First-principles data

r²SCAN+rVV10 shifted to the HSE06 gap gives Cs3RbAu6S5 (space group P31m) a direct optical absorption onset E_onset at 1 μm⁻¹ of 3.34 eV, a computed excess of the optical onset over the energy gap of 0.26 eV, a direct optical absorption onset E_onset at 10 μm⁻¹ of 3.93 eV, an optical absorption coefficient for vertical transitions at a wavelength of 589 nm of 0.00 per μm and an ideal solar cell efficiency η (thickness L = 0.5 μm, direct absorption) of 2.1 %.
r²SCAN+U shifted to the HSE06 gap predicts that RbCrMo2O8 (space group P-3m1) has a direct optical absorption onset E_onset at 1 μm⁻¹ of 4.46 eV, a computed excess of the optical onset over the energy gap of 0.27 eV, a direct optical absorption onset E_onset at 10 μm⁻¹ of 4.58 eV, an optical absorption coefficient for vertical transitions at a wavelength of 589 nm of 0.00 per μm and an ideal solar cell efficiency η (thickness L = 0.5 μm, direct absorption) of 0.0 %.
r²SCAN+rVV10 shifted to the HSE06 gap gives C20H12Br2N2 (space group P-1) a direct optical absorption onset E_onset at 1 μm⁻¹ of 3.38 eV, a computed excess of the optical onset over the energy gap of 0.10 eV, a direct optical absorption onset E_onset at 10 μm⁻¹ of 3.44 eV, an optical absorption coefficient for vertical transitions at a wavelength of 589 nm of 0.00 per μm and an ideal solar cell efficiency η (thickness L = 0.5 μm, direct absorption) of 1.7 %.
r²SCAN shifted to the HSE06 gap gives Ba3InRhO6 (space group R-3c) a direct optical absorption onset E_onset at 1 μm⁻¹ of 3.89 eV, a computed excess of the optical onset over the energy gap of 0.47 eV, a direct optical absorption onset E_onset at 10 μm⁻¹ of 4.78 eV, an optical absorption coefficient for vertical transitions at a wavelength of 589 nm of 0.00 per μm and an ideal solar cell efficiency η (thickness L = 0.5 μm, direct absorption) of 0.1 %.